- FeCoNiAl (space group F-43m), neutral Co-on-Al antisite, 32-atom cell: r²SCAN (remark: doubtful) total spin moment m_s of the cell 43.82 Bohr magnetons